DFT results

reaction of ReF<sub>6</sub> with Si<sub>2</sub>Cl<sub>6</sub> to form Re(SiCl<sub>3</sub>)F<sub>5</sub> and SiCl<sub>3</sub>F in the gas phase by PBE0-D3(BJ)//ωB97X-D3(BJ) (remark: not checked against measurements; strong spin-orbit coupling is left out) → reaction enthalpy at 298 K -62.9 kJ/mol
gas-phase conversion of ScCl<sub>2</sub>I to ScClI<sub>2</sub> via protonolysis by HI with release of HCl by ωB97M-V//ωB97X-D3(BJ) (remark: this method missed its lab check on transition metals' reaction enthalpies) → reaction enthalpy at 298 K 13.9 kJ/mol, Gibbs energy of reaction at 100 °C and 1 bar 15.4 kJ/mol, Gibbs energy of reaction at 200 °C and 1 bar 16.0 kJ/mol, Gibbs energy of reaction at 300 °C and 1 bar 16.6 kJ/mol, Gibbs energy of reaction at 400 °C and 1 bar 17.2 kJ/mol
the gas-phase protolysis Sc(Me-amd)Cp2 + HI → Sc(Me-amd)CpI + CpH, Me-amd: N,N'-dimethylacetamidinate by ωB97M-V//ωB97X-D3(BJ) (remark: this method missed its lab check on transition metals' reaction enthalpies) → reaction enthalpy at 298 K -23.6 kJ/mol, Gibbs energy of reaction at 100 °C and 1 bar -34.2 kJ/mol, Gibbs energy of reaction at 200 °C and 1 bar -36.7 kJ/mol, Gibbs energy of reaction at 300 °C and 1 bar -39.1 kJ/mol, Gibbs energy of reaction at 400 °C and 1 bar -41.2 kJ/mol
formation of Ir(SiHF<sub>2</sub>)(CO)<sub>4</sub> from IrH(CO)<sub>4</sub> and SiF<sub>2</sub> via gas-phase insertion by PBE0-D3(BJ)//ωB97X-D3(BJ) (remark: the same calculation in ωB97M-V missed its lab check on transition metals' reaction enthalpies) → reaction enthalpy at 298 K -187.6 kJ/mol
the gas-phase insertion RhCl(CO)2 + SiHCl → Rh(SiHCl2)(CO)2 by ωB97M-V//ωB97X-D3(BJ) (remark: this method missed its lab check on transition metals' reaction enthalpies; an atom bridges the metal and another atom in the product) → reaction enthalpy at 298 K -268.5 kJ/mol, Gibbs energy of reaction at 100 °C and 1 bar -203.5 kJ/mol, Gibbs energy of reaction at 200 °C and 1 bar -185.6 kJ/mol, Gibbs energy of reaction at 300 °C and 1 bar -167.7 kJ/mol, Gibbs energy of reaction at 400 °C and 1 bar -149.9 kJ/mol
gas-phase conversion of TaCl<sub>5</sub> to Ta(PH<sub>2</sub>)Cl<sub>4</sub> via protonolysis by PH<sub>3</sub> with release of HCl by r2SCAN-D4//ωB97X-D3(BJ) (remark: the same calculation in ωB97M-V missed its lab check on transition metals' reaction enthalpies) → reaction enthalpy at 298 K 85.4 kJ/mol
gas-phase abstraction Al(CH3CH(CH3)O)(CH3)2 + F → Al(CH3CH(CH3)O)(CH2)(CH3) + HF by PBE0-D3(BJ)//ωB97X-D3(BJ) → reaction enthalpy at 298 K -146.2 kJ/mol
the gas-phase ligand exchange Ga(C2H5)F2 + Zn(C2H5)2 → Ga(C2H5)2F + Zn(C2H5)F by PW6B95-D3(BJ)//ωB97X-D3(BJ) (remark: not checked against measurements) → reaction enthalpy at 298 K -12.6 kJ/mol